Compound & Case & Method & Remark & Arrhenius activation energy of the reaction from the adsorbed state at 250 °C [eV] & Decadic logarithm of the rate coefficient in s⁻¹ for reaction out of the adsorbed state at 250 °C & log10 of the reverse rate constant in s⁻¹ at 250 °C & E$_{a}$,des of the gaseous product at 250 °C (Arrhenius) [eV] & log10 of the rate coefficient for desorption of the gaseous product in s⁻¹ at 250 °C & log10 of the reaction probability per surface collision at 250 °C \\
\hline
methylated amorphous SiO2 (a model of SiOCH), with 2.8 Si-CH3 and 1.4 OH per nm² & reaction C4H12NSi* + H2O → C4H13NOSi + H* at a full inhibitor layer of bis(dimethylamino)dimethylsilane (bound by SiMe2(NMe2)2 + H* → SiC4H12N* + C2H7N; 0.7 per nm²), 1.45 nm² cell, gas at 10 Pa & transition-state theory on ωB97M-V//r2SCAN+rVV10 & r2SCAN+rVV10 missed its lab check on layers' densities and losses; one patch of a glass that a learned potential made; the slab may have a lower form & 1.60 & -5.6 & -2.9 & 0.74 & 11.1 & -18.2 \\